Co1 Si2 Y1 in Cmcm was studied in r2SCAN meta-GGA (remark: not checked against measurements), where its fraction of the Fermi surface area on open sheets equals 100 %.
Within r2SCAN meta-GGA, Ni4 W1 in I4/m (remark: not checked against measurements) is found to have a fraction of the Fermi surface area on open sheets of 98 % and a closed electron pocket share of the Fermi surface area of 2 %.